Simulation summary

Calculations on tetragonal TiBaN2 (space group I-42d) with HSEsol yield a theoretical E_gap of 2.68 eV.
With DFT (r2SCAN), we obtain for Li6NI2Br (space group Fm-3m) a volume of 19.8 Å³/atom.
With DFT (r2SCAN), we obtain for hexagonal Cd3Hg2Ti3B4 (space group P-6m2) a volume of 14.5 Å³/atom.
Calculations on monoclinic NbMnLa2O6 (space group P21/c) (double counting: following, kelvin: 1200) with PBEsol+DMFT at 1200 K yield a magnetic-ion contribution to the states at the poorer edge of the DMFT gap (0 if there is no gap or a wide band sets it) of 69 %.
Calculations on stannite CoCu2SiS4 with DFT-PBE yield a net magnetic moment μ of 0.00 μB per atom.
Calculations on tetragonal Rh2BaSb2 (space group P4/nmm) (non-spin-polarized) with DFT (r2SCAN) yield a volumetric mass density of 8.39 g/cm^3, a cohesive energy of the solid of 4.38 eV atom⁻¹ and a DOS(EF) of 0.65 per eV per atom.
Calculations on rhombohedral CrGaO2 (space group R-3m) with r2SCAN+U yield a heat of formation of -1.84 eV atom⁻¹.
With a study of an altermagnet's splitting in HSE06 (with r2SCAN's k-mesh correction), we obtain for monoclinic MnLiO2 (space group C2/c) (remark: from a coarse k-mesh) an average altermagnetic splitting ⟨ΔE⟩ from HSE06 of 0.155 eV.
Calculations on trigonal Cu10Na4S9 (space group P3m1) with DFT (r2SCAN) (remark: the magnetic order is undecided) yield a net magnetic moment μ of 0.00 μB per atom.
With r2SCAN+rVV10, we obtain for tetragonal Ga2Mn4YGe2 (space group I4/mmm) a theoretical E_gap of 0.00 eV.
Calculations on CsBF4 (space group P4/n) with hybrid DFT (HSE06) yield a heat of formation of -3.17 eV atom⁻¹. When CsBF4 (Pnma) is measured, the formation enthalpy is -1887.8 kJ/mol (298 K).
With r2SCAN+D4, we obtain for trigonal Sc2CBr2 (space group P-3m1) a theoretical E_gap of 0.99 eV.